First-principles data

[MS2] awaruite (Ni₃Fe), +4.5% (111) biaxial strain (remark: doubtful: the run may have ended in a false, metastable or unconverged electronic or spin state): electronic density of states near the Fermi level (within about 0.2 eV) = 0.527 states/eV per atom, Fermi-surface average of vF = 4.288 10⁵ m/s, DOS spin polarization near EF = -44.68 %, largest local spin magnetic moment μ_spin = 3.096 Bohr magnetons [lab value: unstrained Ni3Fe (Cu3Au type, Pm-3m): ordered moment = 2.99 μB (for Fe, ordered state)]
[r2SCAN+D3(BJ)] monoclinic VPt₂SSe₅ [Cm]: electronic density of states near the Fermi level (within about 0.2 eV) = 0.168 states/eV per atom, DOS spin polarization near EF = 65.65 %, largest local spin magnetic moment μ_spin = 1.379 Bohr magnetons
[GFN1-xTB (tight binding)] monoclinic PtNb₂S₄Se₂ [C2/m], -1.2% (010) biaxial strain: electronic density of states near the Fermi level (within about 0.2 eV) = 0.287 states/eV per atom
[HISS] orthorhombic In₃As₂Sb [Immm], +3% (001) biaxial strain: electronic density of states near the Fermi level (within about 0.2 eV) = 0.484 states/eV per atom, energy relative to the unstrained structure = 12.79 meV/atom, average in-plane stress (tensile positive) = 2.376 GPa
[WC] hexagonal Fe₃Ir [P6₃/mmc], -1.5% (0001) biaxial strain: electronic density of states near the Fermi level (within about 0.2 eV) = 1.191 states/eV per atom
[DFT-LDA] rhombohedral AgInSn [R3m]: electronic density of states near the Fermi level (within about 0.2 eV) = 0.445 states/eV per atom, Fermi-surface average of vF = 10.14 10⁵ m/s
[MS2] trigonal NbSn₂S₂Se₄ [P3m1]: electronic density of states near the Fermi level (within about 0.2 eV) = 0.548 states/eV per atom
[MS2] cubic TiTcPdAl [F-43m]: electronic density of states near the Fermi level (within about 0.2 eV) = 0.086 states/eV per atom